Simulation summary

Mo8Al (C2/m, monoclinic) was studied in r²SCAN, where its avg. NN distance at the Mo site (14 neighbors) equals 2.905 Å.